Simulation summary

According to r²SCAN with semicore states, an O atom (bonded to 2 In and 1 Ga at 1.84 to 2.13 Å) in underdense amorphous InGaZnO4 of density 4.75 g/cm³ (defect-free, melt-quenched sample 3) (remark: such values missed their lab check; a learned potential made the glass) has a ¹⁷O QCC (C_Q) of 5.12 MHz.